DFT results

Crystal	Symmetry	Case	Functional	Remark	Result
CaBi₂HfO₆	R3, rhombohedral	Sb_Bi center (site 2 of 2), 1/6 substitution	HSE06	-	substitution energy -0.10 eV
(100) Ca₆Mg₅Al surface	Immm, orthorhombic	8.2 Å thick film	PBEsol	-	density of states within about 0.2 eV of the Fermi level 0.865 states/eV per atom
MgYPt₂	P4/mmm, tetragonal	-	r²SCAN	doubtful: it relaxed to a cell whose proportions differ from the given one's by over 8%	bulk modulus 124 GPa
TaWMo₂	-	thin film exposing the (010) face, ca. 9 Å thick, in the ordered crystal's own setting	r²SCAN	-	computed band gap 0.00 eV